compound	space group	theory	K0 [GPa]
LaCoN3	C2/m	r2SCAN	82
monoclinic SrNiP2O7	P2_1/c, no. 14	r²SCAN+U	72
monoclinic KHo(CO3)2	C2/c, no. 15	r2SCAN	66
La2Mg16Zn	R3m	r2SCAN	41
monoclinic Y2ScZrP4	P2/m, no. 10	r2SCAN	106
rhombohedral Sc2Cu7	R-3m, no. 166	r2SCAN	128
CaMg2CrN4	Pmn21	r2SCAN	120
monoclinic Ca2Co2As2N	C2/m, no. 12	r2SCAN	73